{"compound": "KTiPSe5", "space_group": "C2/m", "method": "r2SCAN", "theoretical energy gap [eV]": 1.12}